Calculated properties

an O vacancy near the a-Al$_2$O$_3$/monolayer-WSe$_2$ interface (distance to interface 2 = 5.5 Å, in a-Al$_2$O$_3$, Al coordination number 3) was studied in TASK (remark: one site in one model; includes a wider rearrangement of the stack; an unsure charge correction; a lower structure may be missing; the same calculation in HSE06 missed its lab check), where its (+2/0) charge transition level above the VBM of monolayer WSe$_2$ equals 1.24 eV.